[DFT (PBEsol)] BiIn2GaS6 (P21/m), (010) surface, 3.8 Å film: conduction band minimum below the vacuum level = 4.0 eV
[TASK] In2HfO5, (001) thin film, around 11 Å in thickness, indices relative to the ordered structure's axes: conduction band minimum below the vacuum level = 2.5 eV
[HISS+SOC] BiSbSeTe2 (R-3m), 2D sheet, number of layers: 3: conduction band minimum below the vacuum level = 5.1 eV
[HLE16] KSnH (P21/m), (010) surface, 6.9 Å film: conduction band minimum below the vacuum level = 1.6 eV
[HSE06 hybrid DFT] Sr2AsCl (R-3m), (11-20) facet, 4.5-Å-thick slab: conduction band minimum below the vacuum level = 2.2 eV
[r2SCAN+D3(BJ)] W3S4Te2 (Cm), sheet, 2 layers (remark: doubtful): conduction band minimum below the vacuum level = 3.2 eV
[HSE06+D3] RhSeI (P2_1/m), 2D sheet, 1 layer thick: conduction band minimum below the vacuum level = 3.9 eV
[r2SCAN+rVV10] Rb2MgCl2I2 (I4/mmm), (100) surface, 10.2 Å film: conduction band minimum below the vacuum level = 1.7 eV
[MS0] Ra2CaSeO6 (Fm-3m), (110) facet, 11.7-Å-thick slab: conduction band minimum below the vacuum level = 2.9 eV
[HSE06+D3] SiP (R3m), 2D sheet, number of layers: 2: conduction band minimum below the vacuum level = 4.3 eV
[HSE06 hybrid DFT] ordered Mg0.75Zn0.25O (Imm2), (100) facet, 8.7-Å-thick slab: conduction band minimum below the vacuum level = 2.2 eV
[HSEsol] Ag5F4Br (I4/m), (100) facet, 7.8-Å-thick slab (remark: doubtful: the cells may differ in a second way, such as a distortion that only some of them made, so their differences needn't come from the stated change): conduction band minimum below the vacuum level = 4.4 eV
[r2SCAN+D3(BJ)] ordered Cd0.6Zn0.4S (Imm2), (100) facet, 7.9-Å-thick slab: conduction band minimum below the vacuum level = 3.9 eV
[HISS] Ga4NPAs2 (I-42m), (100) facet, 10.6-Å-thick slab: conduction band minimum below the vacuum level = 4.1 eV
[r2SCAN meta-GGA] Cd4HgS3Se2 (Imm2), (100) facet, 8.4-Å-thick slab: conduction band minimum below the vacuum level = 4.4 eV
[BEEF-vdW] SrNiF4, (010) thin film, around 7 Å in thickness, indices relative to the ordered structure's axes (remark: not the ground state): conduction band minimum below the vacuum level = 5.0 eV